rev-vdW-DF2//r²SCAN+rVV10 predicts that the reaction O-GaEt2* + O3 → O-GaEt(CH2CH2-OOOH)* (oxidant's insertion; following O-H* + GaEt3 → O-GaEt2* + C2H6; the grafted Ga is bonded to one O and one OH of the surface) on α-cristobalite SiO$_{2}$(101) with 4.9 single Si-OH groups per nm² (1.63 nm² cell) (remark: not checked against measurements; an electron probably moves on adsorption; the surface has already gained unpaired spins) has an E$_{ads}$ before reaction (negative = bound) of -0.82 eV.

HSE06-D3(BJ)//r²SCAN+rVV10 gives the etch step (*Ge)(*GeH)2Ge• + Cl2(g) → (*Ge)(*GeH)2GeCl + Cl(g) (the dangling bond taking Cl from Cl2) on Ge(110) with a monolayer of H (one on each outermost Ge atom) (1.36 nm² cell) (remark: not checked against measurements; without the halogen atom's spin-orbit coupling) an adsorption energy E$_{ads}$ before reaction (negative = exothermic) of -0.24 eV.

HSE06-D3(BJ)//r²SCAN+rVV10 gives the etch step (*Si)GeI3 + H2O(g) → *SiH + GeI3(OH)(g) (H2O breaking the last Ge-Si back bond) on Si(111), with one H on each top Si atom (1.15 nm² cell) (remark: not checked against measurements) an adsorption energy E$_{ads}$ before reaction (negative = exothermic) of -0.24 eV, a net energy change from isolated reactants to isolated products of 1.01 eV, a reaction energy ΔE$_{r}$ (free reactants to adsorbed products, desorption excluded) of 0.42 eV and a desorption energy of the gas-phase product of 0.59 eV.